Computed values

We ran DFT (PBEsol) on Sn3Ge2Si (space group I-4m2) and found that its formation energy is 0.07 eV/atom. When CHf₃N₃Nb (space group P4/mmm) is calculated with DFT (PBEsol), the formation energy is -1.56 eV/atom.